Simulation summary

Formula & System & Theory & Remark & Result \\
\hline
H-passivated Si(100)-2×1 with each dimer atom bonded to one H & reaction hexyne → C6H10* (in which the surface's Si-Si bond parts; hexyne = 3-hexyne), 1.18 nm² surface unit cell & rev-vdW-DF2//r2SCAN+rVV10 & not checked against measurements & reaction energy with the products still adsorbed, referenced to the separated reactants -1.82 eV \\
β-Si$_3$N$_4$(0001) with surface densities of 6.0 nm⁻² for NH$_2$ and 6.0 nm⁻² for NH & band of the bend of NH bonded to Hf and Si (one mode per cell) at the reacting site after the step N-H* + Hf(MeCp)2Me(OMe) → N-Hf(MeCp)2(OMe)* + CH4, 1.5 nm² supercell & rev-vdW-DF2 & not checked against measurements; the product may have lower forms & surface-normal component of the infrared intensity per cell 64 km/mol \\
surface reaction BH$_2$OC(CF$_3$)(CHC(CF$_3$)(O))(ads) → hfac(ads) + BH$_2$(ads) on Rh(211) & hfac: hexafluoroacetylacetonate & rev-vdW-DF2 & this method missed its lab check & transition-state energy relative to the adsorbed reactant 1.25 eV; E$_{TS}$ relative to the gas-phase reactant -1.63 eV \\
zinc-blende SiGe & Ag on the Si site, ordered alloy, ground-state structure in each charge state & r2SCAN & the spin is unsure; not checked against measurements & V$_{rel}$ (q = -1, E$_F$ = VBM) 6.8 Å³; charge-state -1 relaxation volume, Fermi level pinned to the conduction band edge 9.6 Å³; (dE_f/dε_∥)_min over orientations, (001) biaxial strain, tension positive, q = -1, E$_F$ = E$_{VBM}$ -82 meV/%; maximum dE_f/dε over defect orientations for biaxial tensile strain in the (001) plane, q = -1, E$_F$ at the VBM -28 meV/%; strain derivative of the defect formation energy for uniaxial stress along [110] (tensile strain positive), charge state -1, E$_F$ at the VBM, minimum over defect orientations -50 meV/%; formation energy change per unit tensile strain under [110] uniaxial stress, highest value over orientations, q = -1, E$_F$ at the valence band maximum -14 meV/% \\
the aqueous equilibrium [Y(H2O)8]³⁺ + C6H4O2²⁻ ⇌ [Y(C6H4O2)(H2O)6]⁺ + 2 H2O & ligand, in any protonation state: catecholate & r2SCAN-D4/SMD//B3LYP-D4 with 12 explicit outer waters & the same calculation in ωB97M-V/SMD missed its lab check; the method's mean absolute error on like measurements is 1.9 log units & log K for binding at 25 °C 16.1 \\
gadolinium and tantalum co-doped HfO$_2$, monoclinic P21/c polymorph, 12.5% and 12.5% of cation sites respectively & fully relaxed, single Hf$_{24}$Gd$_4$Ta$_4$O$_{64}$ SQS & r2SCAN+rVV10 & not checked against measurements & relative energy with respect to the ferroelectric Pca2_1 phase -19.0 meV per formula unit \\
gas-phase ion-pair formation e⁻ + GeH2(tBu) → GeH2⁻ + tBu⁺ + e⁻ & - & r2SCAN-D4//ωB97X-D3(BJ) & not checked against measurements & 0 K thermochemical limit for the reaction 7.25 eV \\
CH$_3$NC* → CH$_2$NC* + H* step on the Ni-terminated δ-Ni$_2$Si(100) slab (axes b < a < c) & - & r2SCAN+rVV10//rev-vdW-DF2 & the same calculation in rev-vdW-DF2 missed its lab check & transition-state energy relative to the adsorbed reactant 1.02 eV \\
regular Ga-O bonding site near the all-amorphous interface of HfO$_2$ on InGa$_3$Zn$_2$O$_8$ & 2.2 Å into the amorphous InGa3Zn2O8 from interface 1, total charge 0, reaction: Ga-O + NH3 → Ga-NH2 + H-O & RPBE & one path at one site in one model; the products have a lower arrangement; not checked against measurements & reaction energy, ΔE 0.91 eV \\
C–As pair (neutral atoms, isolated) & state: lowest found, energy reference: free atoms & scalar-relativistic PBE0 & not checked against measurements & E$_{int}$ at R = 0.125 Å 9439.6 eV; E$_{int}$ at R = 0.15 Å 6802.5 eV; E$_{int}$ at R = 0.2 Å 3868.4 eV; E$_{int}$ at R = 0.25 Å 2430.2 eV; E$_{int}$ at R = 0.3 Å 1649.3 eV; E$_{int}$ at R = 0.35 Å 1160.3 eV \\
gaseous TaF5 & name: tantalum pentafluoride & ωB97M-V//ωB97X-D3(BJ) & - & weight of F-centered 2p orbitals in the vertical-ionization hole orbital 99 %; rms radius of the orbital vacated by ionization without geometry relaxation 1.8 Å \\
zb-GaN:Ca,Si with Ca on 16.7% and Si on 16.7% of cation sites & fully relaxed, single Ga$_{32}$Ca$_8$Si$_8$N$_{48}$ SQS & LDA & not checked against measurements & a-axis lattice constant 4.514 Å \\
surface reaction CCHCHCHC(C)CHC(ads) + O(ads) → CCHC(C)CHCHCC(ads) + OH(ads) on Ru(0001) & - & rev-vdW-DF2 & not checked against measurements & reaction energy at infinite separation of the adsorbed species 0.97 eV \\
adsorption structure of WF$_6$ on bare, non-hydroxylated α-Al$_2$O$_3$(0001) & 0.73 intact molecules per nm² & ωB97M-V//r2SCAN+rVV10 & not checked against measurements; partly dissociated, with a bond stretched by over 18%; at best metastable, as a reacted form is lower in r2SCAN+rVV10; a bond of the surface opens & adsorption energy (negative if bound) -2.13 eV \\
loss of F⁻ from SiH$_2$FI on gas-phase electron attachment to leave neutral SiH$_2$I & - & PBE0-D3(BJ)//ωB97X-D3(BJ) & not checked against measurements & 0 K thermochemical limit for the reaction 2.93 eV \\
aqueous-phase reaction of NH$_2$O⁻ with SiH$_2$(SiH$_3$)-SiH$_3$ (Si cluster model) that breaks the Si-Si bond & 3 extra explicit H2O, [etchant] = 1 M, associative pathway & r2SCAN-D4/SMD//B3LYP-D4 & this method missed its lab check & ΔG‡(25 °C, largest rise from reactants or any earlier minimum) 64.9 kJ mol⁻¹; log10 k (Eyring, per bond, k in s⁻¹, 25 °C, 1 M etchant) 1.4 \\
amorphous mixed oxide of indium, gallium and zinc in the atomic proportions 2:1:2 & O atom (bonded to 2 Ga and 2 Zn; 2.47 Å from the defect) at interstitial H (charge +1; as a hydroxyl; nearest metals Ga at 2.3 Å, Zn at 2.5 Å, In at 2.5 Å, Ga at 2.6 Å and Zn at 2.9 Å) & HSE06 on r2SCAN geometries & such values missed their lab check; a learned potential made the glass & ¹⁷O quadrupolar coupling constant C_Q 2.63 MHz \\
cleavage of the Sn–O bond by aqueous OH⁻ in the Sn(OH)$_3$-OSn(OH)$_3$ cluster model of SnO$_2$ & 1 further explicit water, etchant at 1 mol/L, hydrolysis & PBE0-D3(BJ)/SMD//B3LYP-D4 & this method missed its lab check; the change with temperature is unreliable; the metal has fewer neighbors than in many solids, so may react far more easily than its film; the metal may hold too few waters; with so few waters the separated reactants lie too high, so the etchant seems too reactive; ωB97M-V's barriers on metals are below measured ones; forms with a further bridge, which can be much lower, were left out & log10 k (Eyring, per bond, k in s⁻¹, 80 °C, 1 M etchant) 7.0 \\
Sn-doped t-HfO$_2$ (P42/nmc) with 3.12% cation substitution and 1.56% of O sites vacant, the vacancies left uncompensated & fully relaxed, single Hf$_{31}$SnO$_{63}$ SQS & r2SCAN+rVV10 & the cell is held, and may deform if free & Born effective charge Z* of Sn (average) 3.15 e; Born effective charge Z* of Hf (average) 5.27 e; Born effective charge Z* of O (average) -2.64 e \\
K–Pd pair (neutral atoms, isolated) & state: lowest found, energy reference: free atoms & scalar-relativistic Hartree-Fock & not checked against measurements & E$_{int}$ at R = 1.2 Å 50.77 eV; E$_{int}$ at R = 1.3 Å 33.40 eV; E$_{int}$ at R = 1.4 Å 21.93 eV; E$_{int}$ at R = 1.5 Å 14.39 eV; E$_{int}$ at R = 1.6 Å 9.470 eV; E$_{int}$ at R = 1.8 Å 4.241 eV \\
layered hexagonal AlN co-doped with 8.33 cat% Mg and 8.33 cat% Zr, held flat & fully relaxed, single Al$_{40}$Mg$_4$Zr$_4$N$_{48}$ SQS & r2SCAN+rVV10 & not checked against measurements & total energy relative to the wurtzite structure 149.8 meV per formula unit \\
O vacancy in the vicinity of the a-InGaZnO$_4$/a-Al$_2$O$_3$ interface & 1.6 Å into the amorphous InGaZnO4 from interface 2, total charge +2, reaction: H in the O vacancy + H on a nearby anion → the vacancy + H2 & HSE06 & one path at one site in one model; the products have a lower arrangement; not checked against measurements & reverse barrier 0.22 eV \\
an O vacancy with added H near the interface of amorphous SiO2 on amorphous InGaZnO4 (model 2) & 5.7 Å into the amorphous SiO2 from interface 1 & r2SCAN & one site in one model; the passivant doesn't stay bonded at the defect; its depth differs with its charge; not checked against measurements & defect passivation energy, H$_2$ molecule reference, mid-gap Fermi level of amorphous InGaZnO$_4$ (negative = energy released) -1.27 eV \\
reaction Co(CO)3(NO)(g) + 3 SiH3Cl(g) → CoSi2(s) + SiHCl3(g) + 3 CO(g) + 4 H2(g) + NO(g) & - & ωB97M-V with measured sublimation enthalpies and rev-vdW-DF2's formation energy of the solid & this method missed its lab check & 298 K reaction enthalpy -1.37 eV \\